AgIn₂GaF₆ [P-3m1, trigonal] by DFT-r2SCAN (remark: without LO-TO splitting) => maximum zone-center phonon frequency (no LO-TO splitting) 508 cm-1
LiGaSn₂O₆ [R3, rhombohedral] by DFT-PBEsol => lowest optical-branch frequency at the BZ center (negative for an imaginary mode) 152.7 cm-1, orientationally averaged electronic relative permittivity εr,∞ 4.423, directionally averaged long-wavelength refractive index 2.103, ne − no -0.017
TeSeO₆ [R-3, rhombohedral] by AM05 => calculated smallest direct gap 1.252 eV
Tl₃ClBr₂ [Immm, orthorhombic] by LDA (VWN) => calculated smallest direct gap 2.011 eV
SnSe (stannous selenide) [P3m1, trigonal], (0001) in-plane biaxial strain of +1.2% by DFT (LDA) => D(E) averaged from about 0.2 eV below to about 0.2 eV above EF 0.066 states/eV per atom
AlS (aluminium monosulfide) [P6₃/mmc, hexagonal], at 1.5 GPa by DD-RSH-CAM => calculated bandgap energy 2.67 eV
HfZrNbTe₆ [P3m1, trigonal], (0001) in-plane biaxial strain of +1.6% by r2SCAN+rVV10 => lowest optical-branch frequency at the BZ center (negative for an imaginary mode) 19.64 cm-1
Cr4Ru [I4/m], +2% biaxial strain in the (001) plane by PET-OMAD-S (machine-learned potential) => strain energy Es 12.75 meV atom⁻¹, mean in-plane stress σ∥ (positive = tensile) 8.676 GPa
Cs₂K₂Mg₄SbP₃ [I4mm, tetragonal], at the lattice parameters of Cs₂K₂Mg₄SbAs₃ by DFT-HSE06 (remark: without LO-TO splitting) => maximum zone-center phonon frequency (no LO-TO splitting) 328 cm-1
LiIn2SbTe2 [I-4m2], +1.5% biaxial strain in the (110) plane by DFT-PBEsol (remark: without LO-TO splitting) => maximum zone-center phonon frequency (no LO-TO splitting) 321 cm-1
BaO (baria) [P6₃/mmc, hexagonal] by DFT (LDA) => lowest optical-branch frequency at the BZ center (negative for an imaginary mode) 73.97 cm-1
LaZrNi₂Ge₂ [P-3m1, trigonal] by RPA@r2SCAN => E_f -0.78 eV atom⁻¹